DFT results

Within r²SCAN-D4//rev-vdW-DF2, gaseous In2(dmae)2(Me)4 in the saturated vapor over solid In2(dmae)2(Me)4 (molecular crystal, space group Pna21) (remark: the same calculation in rev-vdW-DF2 missed its lab check on differences between like compounds; melting and decomposition are ignored; this method overstates metal-organics' vapor pressures, on average over tenfold) is found to have a mole fraction (at the temperature where the vapor pressure is 1 Torr) of 1.
gaseous In2(C4H11OSi)2(CH2SiMe3)4 in the saturated vapor over solid In2(C4H11OSi)2(CH2SiMe3)4 (C4H11OSi has SMILES C[Si](C)(C)C[O-], CH2SiMe3 has SMILES C[Si](C)(C)[CH2-]) (hypothetical P-1 molecular crystal with 2 formula units in the primitive cell, packing taken from the Ga analog) was studied in rev-vdW-DF2 (remark: this method missed its lab check on differences between like compounds; melting and decomposition are ignored; this method overstates metal-organics' vapor pressures, on average over tenfold; a very soft mode may overstate the entropy and pressure; this functional's sublimation energies depend on the pseudopotentials), where its mole fraction (at the temperature where the vapor pressure is 1 Torr) equals 1.